crystal & symmetry & system & theory & remark & result \\
\hline
Pb2ZrTiO6 & R3m & - & r2SCAN+rVV10 & - & electron band mass 1.35 m0 \\
Co$_{3}$NiSi$_{8}$ & Pmmm & uniaxial ε_[100] = +4.5%, ε$_{⊥}$ = 0 & PBE & doubtful & energy relative to the unstrained structure 21.77 meV per atom \\
MgCoO2 & R-3m & - & PET-OMat-S (machine-learned potential) & - & V/N 9.7 Å^3/atom \\
GaBP$_{2}$ & P3m1 & - & PET-OMat-S (machine-learned potential) & - & K$_{0}$ 102 GPa \\
WO$_{3}$ & Cmcm & - & mBJ & doubtful & hole conductivity effective mass (directional harmonic mean) 1.780 m0 \\
InAl2As2Sb & Imm2 & - & PBEsol & - & K$_{0}$ 60 GPa \\
FeSe & Fm-3m & - & rev-vdW-DF2 & not the ground state & N(E) within ~0.2 eV of E$_{F}$ 1.923 states/eV per atom; mean carrier speed at the Fermi energy 2.404 10⁵ m/s; near-E$_{F}$ spin polarization -73.85 %; maximum site-projected spin moment 2.696 μ_B \\
PbZrO2Se & P4mm & -1% biaxial strain in the (100) plane & GLLB-SC & doubtful & electron band mass 0.71 m0 \\
CuSbBiS & P4/nmm & at 3 gigapascals & PBEsol & - & V/N 20.8 Å^3/atom \\
Cu3Au-type TiZn$_{3}$ & - & - & PET-OMat-S (machine-learned potential) & - & frequency of the lowest Γ-point optical mode (negative values denote imaginary frequencies) 140.8 cm-1 \\
InGa3As3Sb & Cm & +4.5% uniaxial strain along [001] & r2SCAN & - & unit-cell edge length a 13.70 Å; b-axis lattice constant 4.124 Å; cell parameter along the c axis 7.558 Å; density 5.288 g/cm³; mean nearest-neighbour (NN) spacing 2.520 Å; minimum first-shell coordination distance d$_{min}$ of As 2.455 Å \\
Ge$_{2}$SiC & P3m1 & - & GFN1-xTB (tight binding) & - & N(E) within ~0.2 eV of E$_{F}$ 0.534 states/eV per atom \\